InGaS2 [R3m] | LDA | effective mass of electrons: 0.14 m_e
Li4YTaO6 [C2], +0.8% uniaxial strain along [100] | GGA-PBEsol | effective mass of electrons: 0.83 m_e